Calculated properties

Formula	Symmetry	Method	Cell volume per atom [Å^3/atom]
La2CCl2	No. 164	r2SCAN+D4	26
Ta3As2O10F	No. 146	r2SCAN+rVV10	14
RbLiMgI4	I222	r²SCAN	43
LaSBr	No. 14	r2SCAN+rVV10	29
Cm3Pd2Ga5Al4	Immm	r²SCAN	19
lithium silver oxide Li2Ag4O3	No. 12	PBEsol	13
LaMoN3H2	No. 99	r²SCAN	11
calcium lanthanum indium iodide Ca2La2InI5	No. 12	optB86b-vdW	39